the reaction CH2NH* → CHNH* + H* on Si-terminated TiSi(210) (axes b < c < a)
functional: RPBE//rev-vdW-DF2
Ea from the adsorbed reactant: 0.70 eV
apparent activation energy relative to the gas-phase reactant: -0.07 eV

polar o-phase (Pca21) ZrO2 (011) film with 8 layers of metal ions and vacuum on both sides, polar axis [001], HF-covered surfaces (3 HF/38 Å² each)
functional: r²SCAN on r²SCAN+rVV10 geometries
remark: not checked against measurements; includes the effect of the field from its faces' net charge
surface excess energy per unit area relative to the parent crystal and gaseous HF at 0 K, averaged over both sides: -0.801 J/m²
energy with respect to the bulk monoclinic (P21/c) phase and isolated HF at 0 K: -186.5 meV per cation

the gas-phase dissociative electron attachment e⁻ + SiMe2(OSiMe3)2 → (CH3)3SiOSi(CH3)OSi(CH3)3⁻ + CH3, parent molecule: octamethyltrisiloxane
functional: B2GP-PLYP-D3(BJ)//ωB97X-D3(BJ)
remark: not checked against measurements
thermodynamic threshold (T = 0 K): 2.81 eV

diamond cubic Si (Fd-3m), interstitial Ru, charge -1, spin 1/2, about D2d symmetry, nucleus: Si with 4 Si at 2.36 Å, 6.09 Å from the atom with the most spin, mean of 8 alike
functional: r²SCAN on HSE06 geometries
Voronoi spin population of the atom: 0.000 electrons

protonolysis reaction NbCl5 + CH3CH(CH3)OH → Nb(CH3CH(CH3)O)Cl4 + HCl in the gas phase
functional: transition-state theory with Eckart tunneling on ωB97M-V//ωB97X-D3(BJ)
remark: this method missed its lab check on rates; overstated, as the saddle lies below the reactants
decadic logarithm of the fraction of reactive collisions in the infinite-pressure limit at 100 °C: -4.2
decadic logarithm of the fraction of reactive collisions in the infinite-pressure limit at 200 °C: -4.6
decadic logarithm of the fraction of reactive collisions in the infinite-pressure limit at 300 °C: -4.8
decadic logarithm of the fraction of reactive collisions in the infinite-pressure limit at 400 °C: -4.9

pair of neutral Mg and In atoms in vacuum, lowest electronic state found, classical scattering, repulsive part of the potential, vs. center-of-mass energy
functional: scalar-relativistic ωB97M-V
remark: not checked against measurements
diffusion cross section at 100 eV: 3.73 Å²
diffusion cross section at 300 eV: 2.25 Å²
diffusion cross section at 1000 eV: 1.10 Å²
diffusion cross section at 3000 eV: 0.524 Å²

gaseous Ru(NMe2)3⁻, anion of: tris(dimethylamido)ruthenium
functional: ωB97M-V//ωB97X-D3(BJ)
ground state multiplicity M: 1

a free-standing (001) film of 6 cation layers cut from polar orthorhombic (Pca21) HfO2, polar axis c, with 1 × (O replaced by N on the positive face and H⁺ added on the negative face) per 26 Å² cell
functional: r²SCAN+rVV10
remark: not checked against measurements
surface stress f along the 5.01 Å cell axis (f > 0 for tension): -0.08 N/m
surface stress perpendicular to the 5.01 Å cell edge (tensile positive): -2.15 N/m
absolute shear surface stress along the 5.01 Å lattice vector: 0.72 N/m